1. Mo(110) slab with a p(2×1) array of O adatoms in threefold-coordinated hollows (½ monolayer), surface Mo atom (bonded to H, O and 10 Mo, and to N of the adsorbate; 1.1 Å below the adsorbate-free surface's top heavy atom) beside the adsorbed product of the step NH3 → NH2* + H* (NH3 dissociates at a bond to H), adsorbate coverage of 0.89 per nm²: r²SCAN+rVV10 (remark: the product may have lower forms) bond length Mo-H 2.05 Å, bond length Mo-O 2.11 Å, shortest bond length Mo-Mo 2.66 Å, longest bond length Mo-Mo 3.25 Å, bond length Mo-N (to the adsorbate) 2.17 Å